* methylated a-SiO₂ representing SiOCH, with surface densities of 2.8 nm⁻² for Si-CH₃ and 1.4 nm⁻² for OH, H2 adsorbed on a full inhibitor layer of hexamethyldisilazane (bound by SiMe3(NHSiMe3) + H* → SiC3H9* + SiC3H11N; 0.7 per nm²), 1.45 nm² cell: r2SCAN+rVV10 (remark: one patch of a glass that a learned potential made; the slab may have a lower form) adsorption-induced dipole moment per cell, positive if its positive end points away from the surface 0.02 e Å, ZPE correction to the adsorption energy 0.05 eV, entropy change upon adsorption within the harmonic approximation, T = 250 °C, p = 1 bar -73 J/(mol K)